Computed values

formula; space group; system; method; volume [Å³/atom]
HfZr2STe5; Cm, no. 8; +1% (001) biaxial strain; rev-vdW-DF2; 29